Simulation summary

RbLiAg2Se2 in C2/m / HISS+SOC / mean electron mass 0.52 electron masses
Mg₂Ta₂O₇ in Fd-3m / r2SCAN meta-GGA / mean electron mass 0.53 electron masses
NaAu₃HfTe₄ in P-43m, +1.2% biaxial strain in the (001) plane / HSE06 hybrid DFT / mean electron mass 0.17 electron masses
SO2Cl2 in Fdd2, at 4 GPa / HSE06+D3 / mean electron mass 1.43 electron masses
ScAl₆BAs₈ in P3m1 / MGGAC / mean electron mass 0.16 electron masses
RbKP₆ in P4/nbm / r2SCAN meta-GGA (remark: doubtful) / mean electron mass 0.65 electron masses
lithium niobite (LiNbO₂), -2.4% uniaxial strain along [11-20] / HSE06 hybrid DFT / mean electron mass 1.30 electron masses
C3BrN in P21/m, at 3 GPa / DFT-LDA / mean electron mass 0.84 electron masses